First-principles data

## ZrNb3C4 [Cmmm]
r2SCAN meta-GGA results
volume: 12 Å³ per atom

## Ti6HfAl [P-6m2], -0.5% biaxial strain in the (0001) plane
mBEEF results
volume: 17 Å³ per atom

## Cs3KLi2P2 [Pm, No. 6]
PET-OMAD-S (machine-learned potential) results
remark: doubtful: it relaxed to a cell whose proportions differ from the given one's by over 8%
volume: 32 Å³ per atom

## PbS2 [Pa-3, No. 205]
OFR2 results
volume: 27 Å³ per atom